Calculated properties

Task: estimate the DD-PBE0 on HSE06 geometries result for F on O's site next to F on O's site in cubic Y2O3 (Ia-3) (charge -1, spin 1/2, about C1 symmetry, nucleus: Y with 6 O at 2.25 to 2.37 Å, 3.67 Å from the atom with the most spin).
Answer: atomic spin population (Voronoi partitioning) 0.128 electrons

Q: What does HSE06-D3(BJ)//r2SCAN+rVV10 with a ωB97M-V cluster correction give for the etch step H(g) → H (on the site's neighbour Si), with the surface's Ge-Si parted (the first reaction of H• near the Ge-Si back bond of (*Si)2(*SiCl)GeCl) on Si0.5Ge0.5(100)-(2×1), with one Cl on each dimer atom (near the site: one Si that starts bonded to Si at 2.34, Ge at 2.39, Ge at 2.40 and Ge at 2.40 Å, 1.22 nm² cell) (remark: not checked against measurements; one random arrangement of the alloy)?
A: The E$_{ads}$ of the reactant (negative if bound) is -0.02 eV and the energy of reaction (infinitely separated reactants to product) is -1.13 eV.

Q: What does transition-state theory with Eckart tunneling on PBE0-D3(BJ)//ωB97X-D3(BJ) give for the gas-phase oxidative addition Rh(CH2CHCH2)(CO)2 + H2S → RhH(CH2CHCH2)(SH)(CO)2 (remark: the same calculation in ωB97M-V missed its lab check on rates; may be far slower at low pressure)?
A: The log10 of the bimolecular rate constant in cm³/(molecule·s) at 100 °C (high-pressure limit) is -22.0, the log10 of the bimolecular rate constant in cm³/(molecule·s) at 200 °C (high-pressure limit) is -20.2, the log10 of the bimolecular rate constant in cm³/(molecule·s) at 300 °C (high-pressure limit) is -19.0 and the log10 of the bimolecular rate constant in cm³/(molecule·s) at 400 °C (high-pressure limit) is -18.2.

Task: estimate the r2SCAN with HSE06 band edges result for bismuth replacing arsenic in ordered Ga$_{0.875}$Al$_{0.125}$As (F$\bar{4}$3m, #216) (ordered alloy, 16e Wyckoff site, 4-fold Ga coordination, average bond length 2.46 Å, chemical potentials of the pure elements) (remark: not checked against measurements).
Answer: defect formation energy with E$_{F}$ halfway between the VBM and CBM 1.34 eV and equilibrium charge state for a mid-gap Fermi level 0.00 e

Q: What does r2SCAN give for silicon replacing gallium complexed with iron replacing gallium in wurtzite GaN (charge 0, C1 symmetry, local vibrational mode: the 4th highest of 8, mainly a stretch of N-Si) (remark: may lie within the host's longitudinal optical band)?
A: The harmonic wavenumber is 758 cm^-1 and the harmonic vibrational frequency with silicon-30 substituted for the defect's silicon-28 atom is 754 cm^-1.

Task: estimate the r2SCAN+rVV10//rev-vdW-DF2 result for the MoSi$_{2}$(110) surface step CHNH$_{2}$(a) → CNH$_{2}$(a) + H(a) (tetragonal phase, Mo/Si-terminated) (remark: not checked against measurements).
Answer: energy of reaction with all species adsorbed separately -0.32 eV

Task: estimate the r2SCAN-D4 on a saddle from the learned potential OrbMol-v2 result for the gas-phase protolysis Nb(OH)3Cl2 + H2O → Nb(OH)4Cl + HCl (remark: not checked against measurements; DFT didn't confirm this saddle).
Answer: electronic energy of the transition state for step 2 of 2 on the singlet pathway relative to the separated reactants -15.9 kJ/mol

Q: What does DD-r2SCAN + one-dimensional multiphonon theory with HSE06 coupling give for copper replacing aluminum in rhombohedral perovskite LaAlO$_{3}$ (net spin moment: 2 μB for charge 0, 1 μB for charge -1) (remark: other routes probably dominate; such values missed their lab check badly, and real capture can be far faster)?
A: The direct NMP hole capture cross section, 300 K, charge state -1 is 1.5e-19 cm².

Task: estimate the r2SCAN result for an excess Co atom in non-crystalline SrTiO$_{3}$ (in charge state 0, mean value across supercells) (remark: a learned potential made the glass; charge or spin leaves the guest in some cells).
Answer: q$_{Bader}$(Co) at the migration saddle 0.71 e, total spin moment at the transition state (TS) of the hop 1 μB, d$_{NN}$(Co) at the migration transition state 1.87 Å and distortion energy of the amorphous matrix at the saddle point for migration 2.13 eV

Task: estimate the G0W0@ωB97X-D3(BJ)//ωB97X-D3(BJ) result for gaseous Zr(NHMe)4 (name: tetrakis(methylamido)zirconium) (remark: not checked against measurements).
Answer: electron binding energy of occupied level 13, numbered downward from the highest with degenerate levels taken together 35.7 eV

Q: What does PBEsol on HSE06 geometries give for scandium replacing aluminum complexed with lithium replacing aluminum in wurtzite AlN (charge +1, spin 3/2, about Cs symmetry, nucleus: Sc with 4 N at 2.03 to 2.08 Å, part of the defect, 3.02 Å from the atom with the most spin) (remark: transition-metal guests' couplings missed their lab check)?
A: The isotropic ⁴⁵Sc hyperfine coupling constant A$_{iso}$ is 1.32 MHz and the (A$_{∥}$ − a$_{iso}$)/2 for the ⁴⁵Sc nucleus is 2.27 MHz.

Task: estimate the r2SCAN+rVV10 result for the reaction O(surface) + 2 HF(g) → 2 F(surface) + H2O(g) on initially bare monoclinic WO3(001), after replacing 1.8 O per nm² by 2 F each (1.08 nm² cell) (remark: not checked against measurements).
Answer: mean differential reaction energy over the range from zero to this coverage -0.95 eV and average reaction energy from 0.9 per nm² to this coverage -0.95 eV

Q: What does r2SCAN+rVV10 give for originally adsorbate-free amorphous Al$_{2}$O$_{3}$ following an uptake of 7.2 HCl per nm² (1.11 nm² supercell) (remark: a rebuilt layer, which a real surface needn't reach; one patch of a glass that a learned potential made)?
A: The E$_{vac}$(modified) − E$_{vac}$(unmodified), each relative to the potential deep in the slab is 1.02 eV.

Task: estimate the LDA result for zinc blende AlN co-doped with 8.33% Be and 8.33% Hf on the cation sites (no applied stress, one SQS realization with cell contents Al$_{40}$Be$_{4}$Hf$_{4}$N$_{48}$) (remark: not checked against measurements).
Answer: ΔE vs. wurtzite (B4) 41.5 meV per formula unit

Q: What does CCSD(T)//ωB97X-D3(BJ) give for the gas-phase protolysis Ti(CH3)Cl3 + H2O2 → Ti(CH3)(OOH)Cl2 + HCl (remark: the same calculation in ωB97M-V missed its lab check on transition metals' reaction enthalpies)?
A: The reaction enthalpy ΔH$_{r}$ (298 K) is -5.1 kJ/mol.

Q: What does HSE06 give for tantalum replacing hafnium complexed with nitrogen replacing oxygen in monoclinic HfO$_{2}$ (P2$_{1}$/c, #14) (charge +1, spin 1/2, on the O site with 3 Hf at a mean 2.08 Å, about C1 symmetry, nucleus: O with 3 Hf at 2.03 to 2.16 Å, 2.8 Å from the atom with the most spin) (remark: this charge is never the stable one)?
A: The smallest-magnitude principal value of the ¹⁷O hyperfine tensor is -4.60 MHz, the ¹⁷O HFC principal value A$_{ii}$ (second largest in magnitude) is -4.88 MHz, the principal component of A(¹⁷O) with the largest absolute value is -19.2 MHz and the core contribution to the ¹⁷O Fermi contact term is 3.87 MHz.

Task: estimate the r2SCAN result for a periodically ordered alloy containing 1 Al_Cu per 16 Cu lattice sites in Cu (Fm$\bar{3}$m, #225) (charge-neutral Cu$_{15}$Al supercell (Im-3m) under uniaxial tensile stress along [110]).
Answer: energy relative to the unstrained structure at 1% tensile strain 0.5 meV/atom, energy relative to the unstrained structure at 2.5% tensile strain 2.9 meV/atom, energy relative to the unstrained structure at 5% tensile strain 9.9 meV/atom, energy relative to the unstrained structure at 6.2% tensile strain 14.1 meV/atom, energy relative to the unstrained structure at 6.9% tensile strain 16.4 meV/atom and energy relative to the unstrained structure at 7.5% tensile strain 18.3 meV/atom

Q: What does r2SCAN give for an O atom (bonded to 2 In and 2 Zn; 3.01 Å from the defect) at an O vacancy with one H 3.9 Å away (charge -1; as H on metal; the missing O was bonded to 2 In and 1 Ga; the metals nearest to the vacant site are In at 1.6 Å, In at 2.0 Å, In at 2.9 Å, In at 3.5 Å and Ga at 3.5 Å) in low-density amorphous InGaZnO$_{4}$ (5.24 g/cm³) (remark: not checked against measurements; a learned potential made the glass; metals trap two of the electrons, and in HSE06 such forms are almost never as stable as charge +1; without the cell's charged background, about 0.2 eV higher per unit of positive charge; with the core hole its sign may differ)?
A: The O 1s BE shift (initial state only) vs. mean O BE of the defect-free film is 0.38 eV and the O 1s BE shift (initial state only, same atom, defective minus pristine) is -0.08 eV.

Task: estimate the HSE06 result for vanadium replacing titanium in anatase (TiO$_{2}$) (charge +2, spin 1/2, about C1 symmetry, nucleus: V with 6 O at 1.69 to 2.09 Å, part of the defect, 2.09 Å from the atom with the most spin) (remark: transition-metal guests' couplings missed their lab check; a lower, rearranged state exists).
Answer: weakest principal component of the vanadium-51 hyperfine coupling -12.4 MHz, intermediate-magnitude principal value of the ⁵¹V hyperfine tensor -15.9 MHz, A(⁵¹V) principal value (largest in magnitude) -18.6 MHz and core-electron contribution to the ⁵¹V Fermi contact coupling 7.66 MHz

Q: What does LAK on r2SCAN geometries give for a Ga atom (bonded to 4 O at 1.83 to 1.89 Å) in amorphous phase of In-Ga-Zn-O with 3:2:1 cation stoichiometry (pristine, quenched model 3) (remark: such values missed their lab check; a learned potential made the glass)?
A: The nuclear quadrupole coupling constant C_Q of ⁷¹Ga is -16.9 MHz.

Task: estimate the RPBE//rev-vdW-DF2 result for SiH$_{3}$N(CH$_{3}$)$_{2}$* dissociation to N(CH$_{3}$)$_{2}$* and SiH$_{3}$* on Co–Si-terminated CoSi(100) with an adlayer of 20.5 Co atoms nm⁻² (supercell area of 1.17 nm²) (remark: only an estimate, as no saddle converged; a reactant or product has no intact minimum).
Answer: E$_{TS}$ − E(gas-phase reactant) -0.42 eV and transition-state energy relative to that on the clean surface, both referenced to the gas phase -0.67 eV

Task: estimate the r2SCAN result for an O atom (bonded to 2 Ga and 1 Zn; 3.57 Å from the defect) at interstitial H (charge -1; as a hydroxyl; nearest metals Ga at 2.3 Å, Ga at 2.6 Å, Ga at 2.7 Å, Zn at 3.0 Å and Ga at 3.2 Å) in amorphous oxide of Ga and Zn in the atomic ratio 5:1 (remark: not checked against measurements; a learned potential made the glass; metals trap two of the electrons; includes a lasting rearrangement of the glass; without the cell's charged background, about 0.2 eV higher per unit of positive charge; with the core hole its sign may differ).
Answer: O 1s BE shift (initial state only) vs. mean O BE of the defect-free film 0.15 eV and O 1s BE shift (initial state only, same atom, defective minus pristine) -0.17 eV

Q: What does PBEsol on HSE06 geometries give for phosphorus replacing silicon complexed with fluorine replacing oxygen in ZrSiO$_{4}$ (I4$_{1}$/amd, #141) (charge -1, spin 1/2, about C1 symmetry, nucleus: Si with 4 O at 1.60 to 1.63 Å, 3.65 Å from the atom with the most spin) (remark: this charge is never the stable one)?
A: The atomic spin population (Voronoi partitioning) is 0.004 electrons.

Task: estimate the HISS + transition-state theory with r2SCAN prefactors result for H at an interstitial site in amorphous In-Ga-Zn oxide (In:Ga:Zn = 3:1:1 at. ratio) (mean across samples) (remark: a learned potential made the glass; the activation energy is too high, to judge by measurements).
Answer: log₁₀ D$_{eff}$ (cm² s⁻¹) at 100 °C, accounting for trapping in charge state -1, with the Fermi level at the conduction-band minimum -18.8

Q: What does rev-vdW-DF2 give for the reaction H2* → 2 H* on Si-terminated IrSi(011) (axes b < a < c) precovered with 7.6 Si per nm² (supercell area of 1.57 nm²) (remark: this method missed its lab check on clean surfaces' barriers)?
A: The activation energy (E$_{a}$) relative to the adsorbed reactant state is 0.32 eV, the reverse barrier height, E$_{b}$,rev, from products at infinite separation on the surface is 1.23 eV and the E$_{TS}$ − E(gas-phase reactant) is 0.24 eV.

Q: What does TASK give for N on O's site with added H near the interface of amorphous Al2O3 on amorphous In3GaZn2O8 (0.1 Å into the amorphous In3GaZn2O8 from interface 1) (remark: one site in one model; a metastable level in HSE06; the glass itself may hold the carrier; the passivant doesn't stay bonded at the defect; includes a wider rearrangement of the stack; its depth differs with its charge; the same calculation in HSE06 missed its lab check)?
A: The (+5/+4) charge transition level above the VBM of amorphous In$_{3}$GaZn$_{2}$O$_{8}$ is 0.88 eV.

Task: estimate the TASK result for an O-vacancy defect near the Hf$_{0.5}$Zr$_{0.5}$O$_{2}$(100) (orthorhombic)/SiO$_{2}$ (amorphous) interface (depth in a-SiO$_{2}$ = 1.9 Å, relative to interface 1) (remark: one site in one model; a metastable level in HSE06; the same calculation in HSE06 missed its lab check).
Answer: E(+1/0) − E$_{v}$, orthorhombic Hf$_{0.5}$Zr$_{0.5}$O$_{2}$ 0.24 eV

Task: estimate the DD-r2SCAN result for titanium replacing silicon complexed with carbon replacing silicon in beta-Si$_{3}$N$_{4}$ (P6$_{3}$/m, #176) (spin-polarized, total moment 1 μB at charge state -1 and 0 μB at charge state -2, not the lowest-energy structure but a metastable one at charge state -2) (remark: it has rearranged away from the named sites; a lower electronic state was found; one vibration describes it poorly; such barriers missed their lab check, and real ones can be far lower).
Answer: Marcus barrier for electron capture in charge state -1 0.00 eV and Marcus-theory energy barrier to hole capture, initial charge -2 1.38 eV

Q: What does HSE06 ΔSCF on r2SCAN geometries give for a Zn atom (with a share of the trapped electrons; neighbours O at 1.87, 2.13 and 2.18 Å; nearest metal Ga at 2.48 Å; 1.41 Å from the defect) at an O vacancy (charge 0; the missing O was bonded to 1 Ga and 2 Zn; nearest metals Zn at 1.4 Å, Ga at 1.7 Å, Zn at 1.9 Å, Ga at 3.1 Å and Ga at 3.4 Å) in amorphous oxide of Ga and Zn in the atomic ratio 1:1 (remark: not checked against measurements; a learned potential made the glass)?
A: The XPS chemical shift ΔE$_{b}$ of the Zn 2p level relative to its mean in the defect-free film is 0.25 eV.

Q: What does ωB97M-V//ωB97X-D3(BJ) give for the gas-phase dissociation Ge(OH)(iPr-amd)⁺ → Ge(OH)⁺ + iPr-amd (iPr-amd: N,N'-diisopropylacetamidinato) (remark: not checked against measurements)?
A: The fragmentation energy at 0 K is 3.15 eV.

Task: estimate the r2SCAN result for Ti$_{2}$AlC (P6$_{3}$/mmc, #194) (MAX phase, (0001)[2$\bar{1}$$\bar{1}$0] shear, other stresses relaxed).
Answer: τ$_{true}$ at shear strain γ = 1.4% 1.66 GPa, τ$_{true}$ at shear strain γ = 3.5% 4.08 GPa, τ$_{true}$ at shear strain γ = 7% 7.63 GPa, τ$_{true}$ at shear strain γ = 10.5% 10.2 GPa, τ$_{true}$ at shear strain γ = 12.2% 11.0 GPa and τ$_{true}$ at shear strain γ = 14% 11.3 GPa

Task: estimate the r2SCAN result for an O vacancy near the interface of orthorhombic Hf0.5Zr0.5O2(100) on amorphous Al2O3 (4.2 Å into the amorphous Al2O3 from interface 1, at a site bonded to 3 Al, Fermi level at the VBM of orthorhombic Hf0.5Zr0.5O2, against O2 molecules) (remark: one site in one model; not converged with the cell's size; a lower structure may be missing; not checked against measurements).
Answer: E$_{form}$(q = +2) 0.84 eV